Task: estimate the r2SCAN+U result for NbO5W (C2/c, #15).
Answer: E_f(V_O) at the surface 3.88 eV

Task: estimate the r2SCAN+U result for Ba3Cr2O8 (C2, #5) (element: O).
Answer: E_f(V_O) at the surface 3.77 eV

Q: What does r2SCAN+U give for Ni3O4 (Cmmm, #65) (element: O)?
A: The E_f(V_O) at the surface is 1.57 eV.

Task: estimate the r2SCAN+U result for O5TaW (C2/c, #15).
Answer: E_f(V_O) at the surface 3.95 eV

Q: What does DFT-r2SCAN give for O12Pr2Te3 (P-3m1, #164) (element: O)?
A: The E_f(V_O) at the surface is 0.20 eV.

Task: estimate the DFT-r2SCAN result for BaTa2O6 (Pbam) (element: O).
Answer: E_f(V_O) at the surface 5.72 eV

Task: estimate the r2SCAN+U result for Ba2YFeO5 (P21/c).
Answer: E_f(V_O) at the surface 4.87 eV

Task: estimate the r2SCAN+U result for NiO6V2 (C2/m, #12).
Answer: E_f(V_O) at the surface 3.82 eV

Task: estimate the r2SCAN+U result for Co2O7Y2 (Fd-3m, #227) (element: O).
Answer: E_f(V_O) at the surface -0.62 eV

Task: estimate the r2SCAN+U result for Ca6FeCr5O24 (I-4m2) (element: O).
Answer: E_f(V_O) at the surface 0.47 eV

Q: What does r2SCAN+U give for CuLa16Ni7O32 (P-1, #2) (element: O)?
A: The E_f(V_O) at the surface is 3.38 eV.

Q: What does r2SCAN+U give for MnO6Ti2 (P42/mnm, #136) (element: O)?
A: The E_f(V_O) at the surface is -0.21 eV.

Q: What does r2SCAN+U give for Fe9O14 (P21/c, #14) (element: O, face: (1 0 0))?
A: The E_f(V_O) at the surface is 1.83 eV.

Q: What does r2SCAN+U give for MoO6Te (P21/c, #14) (element: O)?
A: The E_f(V_O) at the surface is -0.07 eV.

Task: estimate the DFT-r2SCAN result for Au2Ba4HfO8Sc2 (I4/mmm, #139) (element: O).
Answer: E_f(V_O) at the surface 6.73 eV

Task: estimate the DFT-r2SCAN result for ilmenite BiNaO3 (R-3, #148).
Answer: E_f(V_O) at the surface 1.66 eV

Task: estimate the r2SCAN+U result for Sr2FeAlO5 (Ima2) (element: O).
Answer: E_f(V_O) at the surface 2.14 eV

Q: What does r2SCAN+U give for NaO4V2 (Pmmn, #59) (element: O)?
A: The E_f(V_O) at the surface is 4.78 eV.

Q: What does r2SCAN+U give for FeLaO3 perovskite (Pnma, #62)?
A: The E_f(V_O) at the surface is 3.41 eV.

Q: What does r2SCAN+U give for Li2PbW2TeO12 (P2/c) (element: O, face: (0 1 0))?
A: The E_f(V_O) at the surface is 0.10 eV.

Task: estimate the r2SCAN+U result for Ni2MoO6 (Pbcn).
Answer: E_f(V_O) at the surface -0.24 eV

Q: What does DFT-r2SCAN give for AgLaO3 (Pbcm, #57) (element: O)?
A: The E_f(V_O) at the surface is 1.19 eV.

Q: What does r2SCAN+U give for CuVO4 (C2/c) (element: O)?
A: The E_f(V_O) at the surface is 0.79 eV.

Q: What does DFT-r2SCAN give for Cd2CoMnSi2O10 (P-1) (element: O)?
A: The E_f(V_O) at the surface is 0.43 eV.

Task: estimate the DFT-r2SCAN result for BiMgTaO6 (P-421m) (element: O).
Answer: E_f(V_O) at the surface -0.23 eV

Task: estimate the r2SCAN+U result for Fe2O3 (Imma, #74) (element: O).
Answer: E_f(V_O) at the surface 2.60 eV

Q: What does r2SCAN+U give for BiMnO5P (P21/c, #14)?
A: The E_f(V_O) at the surface is 3.84 eV.

Q: What does r2SCAN+U give for Mn2O12SnTi3 (P21, #4)?
A: The E_f(V_O) at the surface is 0.57 eV.

Task: estimate the r2SCAN+U result for O15SrV10 (Cmce, #64).
Answer: E_f(V_O) at the surface 4.47 eV

Task: estimate the r2SCAN+U result for CuMoO4-III (P-1) (element: O).
Answer: E_f(V_O) at the surface 2.78 eV

Q: What does r2SCAN+U give for La2LiO16Sr6V3 (P-1, #2) (element: O)?
A: The E_f(V_O) at the surface is 4.05 eV.

Q: What does DFT-r2SCAN give for BiInO4 (P2/c, #13) (element: O)?
A: The E_f(V_O) at the surface is 0.33 eV.